Computed values

Task: estimate the r2SCAN+U result for CsMgTiF6 (space group Imma).
Answer: E_hull 0.0 meV atom⁻¹ and crystal density 3.74 g/cc

Q: What does r2SCAN+rVV10 give for Ag1 Cl4 Cs2 I1 (space group Imma)?
A: The volume is 36.8 Å3/atom.